We ran RPBE ΔSCF on r²SCAN+rVV10 geometries on a surface Cu atom (bonded to 9 Cu, and to Al of the adsorbate; level with the adsorbate-free surface's top heavy atom; one of 2 alike) beside intact adsorbed AlMe3 on bare Cu(111) (coverage 1.14 per nm²) (remark: its lab check passed, but had no case like this) and found that its binding energy of the Cu 2p3/2 photoemission line (zero at the Fermi level, calibrated using one measured line) is 932.74 eV and its Cu 2p3/2 binding energy shift relative to the substrate peak is -0.07 eV.